DFT results

According to DFT (r2SCAN), La$_{2}$FeO$_{5}$(10$\bar{2}$) (space group P2$_{1}$/c) has an energy of adsorption of OH of 0.74 eV.